{"formula": "tetragonal Co4VH5", "sg": "I4/m", "xc": "r2SCAN", "shear modulus [GPa]": 129, "Young's modulus [GPa]": 318}
{"formula": "orthorhombic AlFe4La2Si3", "sg": "Amm2", "xc": "r2SCAN", "shear modulus [GPa]": 51, "Young's modulus [GPa]": 129}
{"formula": "W3Mn3C", "sg": "Fd-3m", "xc": "r2SCAN", "shear modulus [GPa]": 143, "Young's modulus [GPa]": 348}
{"formula": "cubic Co3Ge", "sg": "Fm-3m", "xc": "r2SCAN", "shear modulus [GPa]": 82, "Young's modulus [GPa]": 215}